Calculated properties

Q: What does r²SCAN on HSE06 geometries give for the (Oᵢ–Ge_{Si}) defect complex in low quartz (SiO₂) (charge -1, spin 1/2, about C1 symmetry, nucleus: O with 2 Si at 1.60 to 1.61 Å, 2.76 Å from the atom with the most spin) (remark: in a test radical the isotropic part was over 25% off the all-electron value)?
A: The Fermi contact hyperfine coupling a_iso of ¹⁷O is -6.60 MHz and the ¹⁷O axial hyperfine parameter b with A∥ = a + 2b is -1.80 MHz.

Q: What does PBEsol on HSE06 geometries give for the point defect Cu_{Zn} in wurtzite ZnO (space group P6₃mc) (charge +1, spin 1, about C1 symmetry, nucleus: O with 1 Cu at 1.89 Å and 3 Zn at 2.03 to 2.04 Å, 1.89 Å from the atom with the most spin, mean of 2 alike)?
A: The Fermi contact hyperfine coupling a_iso of ¹⁷O is -15.8 MHz, the ¹⁷O axial hyperfine parameter b with A∥ = a + 2b is -13.1 MHz, the nuclear quadrupole coupling constant of ¹⁷O is -3.10 MHz and the net spin within the atom's Voronoi cell is 0.205 electrons.

Q: What does DD-PBE0 on HSE06 geometries give for the (Fᵢ–F_{O}) defect complex in monoclinic HfO₂ (charge +1, spin 1/2, on the O site with 3 Hf at a mean 2.08 Å, about C1 symmetry, nucleus: O with 1 F at 2.13 Å, 3 Hf at 2.16 to 2.22 Å and 1 O at 2.22 Å, with the most spin) (remark: a lower, rearranged state exists)?
A: The Fermi contact hyperfine coupling a_iso of ¹⁷O is -63.0 MHz, the ¹⁷O axial hyperfine parameter b with A∥ = a + 2b is -112 MHz, the nuclear quadrupole coupling constant of ¹⁷O is -11.1 MHz and the net spin within the atom's Voronoi cell is 0.696 electrons.

Q: What does PBEsol on HSE06 geometries give for the point defect Zn_{Al} in alpha-Al₂O₃ (charge 0, spin 1/2, about C1 symmetry, nucleus: O with 3 Al at 1.85 to 1.96 Å and 1 Zn at 1.92 Å, 3.94 Å from the atom with the most spin) (remark: not a gapped ground state in this method)?
A: The Fermi contact hyperfine coupling a_iso of ¹⁷O is -16.0 MHz, the ¹⁷O axial hyperfine parameter b with A∥ = a + 2b is -23.3 MHz, the nuclear quadrupole coupling constant of ¹⁷O is -3.63 MHz and the net spin within the atom's Voronoi cell is 0.143 electrons.

Q: What does HSE give for the (Zn_{Ga}–N_{O}) defect complex in InGaZnO₄ (space group P2/m) (Ga and Zn ordered in rows, charge +3, spin 1/2, on the O site with 1 Ga and 3 In at a mean 2.15 Å, about C1 symmetry, nucleus: O with 1 N at 1.34 Å, 1 Zn at 2.10 Å and 1 In at 2.32 Å, 1.34 Å from the atom with the most spin)?
A: The Fermi contact hyperfine coupling a_iso of ¹⁷O is -19.3 MHz, the ¹⁷O axial hyperfine parameter b with A∥ = a + 2b is -32.8 MHz, the nuclear quadrupole coupling constant of ¹⁷O is -11.4 MHz, the quadrupole asymmetry parameter is 0.27, the net spin within the atom's Voronoi cell is 0.178 electrons and the s contribution to the site's PAW-sphere spin magnetisation is 0.003 electrons.